We ran PET-MAD-S 1.6 (machine-learned potential) on Mo3NbTa in Cm, no. 8 and found that its Hill-averaged shear modulus GH is 79.45 GPa, its VRH-averaged elastic modulus E is 206.0 GPa, its νH is 0.296, its longitudinal wave speed cL in a polycrystal is 4.943 km s⁻¹, its polycrystalline shear wave velocity is 2.659 km s⁻¹ and its Debye temperature from elastic wave velocities is 346.4 K.
When InBAs2 in R3m, no. 160 is calculated with rSCAN (remark: doubtful: it includes the strain energy of another functional's geometry), the enthalpy of formation is 0.17 eV per atom.
When LaYAl2O6 in P4/mmm is calculated with MACE-MPA-0+D3(BJ) (machine-learned potential), the bulk modulus B is 200 GPa.
When Ba2Ti2Co2As4O in I4/mmm (+2.4% biaxial strain in the (001) plane, other dimensions held) is calculated with CHGNet 0.3.0 (machine-learned potential), the strain-induced change in total energy is 8.795 meV per atom and the mean biaxial stress (tension positive) is 2.847 GPa.
We ran GGA-PBEsol on Hf2SnSiO8 in Immm and found that its directionally averaged hole effective mass (harmonic mean) is 1.942 m0.
We ran GGA-PBE on trihafnium tetranitride in I-43d, no. 220 and found that its computed band-gap energy is 1.85 eV. Experiment gives Hf3N4 (cubic Th3P4 type, I-43d) a band gap of 1.8 eV (nearly direct; spectroscopy combined with theory, soft X-ray spectroscopy).
When ordered Ga1.5Al0.5O3 in Cm, no. 8 (ε_biax = +1% in the (100) plane) is calculated with GLLB-SC, the electron effective mass m* is 0.32 m0.
We ran RPBE on Ga2SbBN4 in P-6m2, no. 187 (remark: doubtful: it includes the strain energy of another functional's geometry) and found that its enthalpy of formation is 0.89 eV per atom.
When wurtzite GaAs in P63mc is calculated with r²SCAN, the Debye temperature from elastic wave velocities is 345.9 K. When GaAs (zincblende, F-43m) is measured, the Debye temperature is 355 K.
When W3Li2O9 in P-3m1, no. 164 is calculated with PET-OMAD-S (machine-learned potential) (remark: without LO-TO splitting), the top zone-centre optical mode is 909 cm⁻¹.
When ZnMnCdS3 in Imm2, no. 44 is calculated with SCAN, the total magnetic moment per atom is 0.00 Bohr magnetons per atom.
When TiSiC2 in R3m (+0.8% uniaxial strain along [0001]) is calculated with r²SCAN+D3(BJ)-ATM (remark: without LO-TO splitting), the top zone-centre optical mode is 765 cm⁻¹.